Compound & Symmetry & Theory & Unscreened plasma energy of the conduction electrons [eV] & Minimum unscreened ħω_p over polarizations [eV] & Opaque-surface solar absorptance α_sol [%] & T_lum (film thickness 10 nm) [%] & Bandwidth of hyperbolic dispersion [eV] & Mean imaginary dielectric constant ε₂ due to interband transitions at wavelengths of 800 to 2500 nm \\
\hline
Mn3Rh4Sn & I4/mmm & DFT-r2SCAN & 4.11 & 4.00 & 46 & 26 & 0.00 & 26 \\